{"formula": "zincblende CdS", "case": "ruthenium at an interstitial site", "xc": "r2SCAN", "remark": "the spin is unsure; a lower state may be missing", "local moment on the Ru atom (charge +1, in its PAW sphere) [μB]": 2.29, "local moment on the Ru atom (charge 0, in its PAW sphere) [μB]": 1.69}
{"formula": "InAl7N8 (indium aluminum nitride)", "sg": "Cm, No. 8", "case": "ruthenium at an interstitial site, alloy with an ordered atomic arrangement", "xc": "r2SCAN", "remark": "the spin is unsure; a lower state may be missing; this charge state isn't settled", "local moment on the Ru atom (charge +3, in its PAW sphere) [μB]": 0.67, "local moment on the Ru atom (charge +1, in its PAW sphere) [μB]": 0.74, "local moment on the Ru atom (charge -1, in its PAW sphere) [μB]": 0.83}
{"formula": "rutile TiO2", "sg": "P42/mnm", "case": "interstitial Ru", "xc": "r2SCAN", "remark": "the spin is unsure; a lower state may be missing", "local moment on the Ru atom (charge +6, in its PAW sphere) [μB]": 1.36, "local moment on the Ru atom (charge +5, in its PAW sphere) [μB]": 1.96, "local moment on the Ru atom (charge +4, in its PAW sphere) [μB]": 1.45, "local moment on the Ru atom (charge +3, in its PAW sphere) [μB]": 0.80}
{"formula": "alpha-AlF3", "case": "ruthenium substituting for aluminum", "xc": "r2SCAN", "remark": "the spin is unsure", "local moment on the Ru atom (charge 0, in its PAW sphere) [μB]": 0.89}
{"formula": "ScAl7N8", "sg": "Cm", "case": "Ru on Al's site, an ordered alloy, on the 2a site with 4 N neighbours at a mean 1.91 Å", "xc": "r2SCAN", "remark": "the spin is unsure", "local moment on the Ru atom (charge +3, in its PAW sphere) [μB]": 1.13, "local moment on the Ru atom (charge +2, in its PAW sphere) [μB]": 0.66, "local moment on the Ru atom (charge 0, in its PAW sphere) [μB]": 0.67, "local moment on the Ru atom (charge -2, in its PAW sphere) [μB]": 2.15, "local moment on the Ru atom (charge -3, in its PAW sphere) [μB]": 1.44}
{"formula": "hexagonal La2O3", "sg": "P-3m1, No. 164", "case": "ruthenium at an interstitial site", "xc": "r2SCAN", "remark": "the spin is unsure; a lower state may be missing", "local moment on the Ru atom (charge +6, in its PAW sphere) [μB]": 1.08, "local moment on the Ru atom (charge +5, in its PAW sphere) [μB]": 1.96, "local moment on the Ru atom (charge +3, in its PAW sphere) [μB]": 0.85, "local moment on the Ru atom (charge +1, in its PAW sphere) [μB]": 0.85}